Pt3Au in P-6m2 was studied in HSEsol, where its electronic DOS in a window of about ±0.2 eV centered on the Fermi energy equals 0.826 states/eV per atom and its mean Fermi velocity ⟨v$_{F}$⟩ equals 5.439 10⁵ m/s.
CuNi$_{2}$Mg$_{3}$ in Cmmm, orthorhombic was studied in LDA (remark: doubtful), where its electronic DOS in a window of about ±0.2 eV centered on the Fermi energy equals 0.435 states/eV per atom.
LaPt3Cu2 in P6/mmm (on the lattice of LaNi3Cu2) was studied in HSE06, where its electronic DOS in a window of about ±0.2 eV centered on the Fermi energy equals 0.365 states/eV per atom.
Within r²SCAN+rVV10, Ir$_{6}$WZr in P4/mmm, tetragonal (on the lattice of TaWIr6) is found to have an electronic DOS in a window of about ±0.2 eV centered on the Fermi energy of 0.333 states/eV per atom.
AlPt$_{2}$HfCa in I$\bar{4}$m2, tetragonal was studied in r2SCAN, where its electronic DOS in a window of about ±0.2 eV centered on the Fermi energy equals 0.621 states/eV per atom, its directionally averaged bare plasma frequency equals 4.016 eV, its in-plane Drude plasma frequency equals 4.230 eV, its Drude plasma energy ħω_p along the c axis equals 3.548 eV, its orientationally averaged ρλ figure of merit equals 14.60 10⁻¹⁶ Ω m² and its (ρλ)_ab equals 13.12 10⁻¹⁶ Ω m².
Within r2SCAN, Sn$_{2}$Cu$_{2}$Ni in P$\bar{6}$m2, hexagonal is found to have an electronic DOS in a window of about ±0.2 eV centered on the Fermi energy of 0.237 states/eV per atom.
Within PBEsol, RuCoNbSi$_{2}$ in I$\bar{4}$m2, tetragonal (on the lattice of NbCoNiSi2) is found to have an electronic DOS in a window of about ±0.2 eV centered on the Fermi energy of 0.675 states/eV per atom.
Within revTPSS, GaZnLa in P4/nmm, tetragonal is found to have an electronic DOS in a window of about ±0.2 eV centered on the Fermi energy of 0.736 states/eV per atom.